Calculated properties

crystal; system; theory; remark; result
N2_i molecule in a-In-Ga-Zn-O at an In:Ga:Zn atomic ratio of 5:1:3; averaged over sites neighbouring voids; HISS + transition-state theory with r2SCAN prefactors; "a learned potential made the glass; not checked against measurements; a lower hop is often missed; one hop doesn't show how mobile it is"; "log10 of the lowest-barrier hop rate per second for N2 migration, charge 0, at 100 °C -7.1; log10 of the lowest-barrier hop rate per second for N2 migration, charge 0, at 250 °C -1.5; log10 of the lowest-barrier hop rate per second for N2 migration, charge 0, at 400 °C 1.5"
interstitial H in amorphous In-Sn-Zn oxide (In:Sn:Zn = 3:1:2); mean over sites; HSE06 + transition-state theory with r2SCAN prefactors; "a learned potential made the glass; not checked against measurements; only 5 of 18 sites gave a value; in r2SCAN it would probably ionise first at some sites; a larger cell would probably lower r2SCAN's barrier at most sites"; "log₁₀ Γ (Γ in s⁻¹), minimum-barrier hop from metal-bonded H to hydroxyl, charge -1, T = 100 °C 4.5; log₁₀ Γ (Γ in s⁻¹), minimum-barrier hop from metal-bonded H to hydroxyl, charge -1, T = 250 °C 6.9; log₁₀ Γ (Γ in s⁻¹), minimum-barrier hop from metal-bonded H to hydroxyl, charge -1, T = 400 °C 8.3"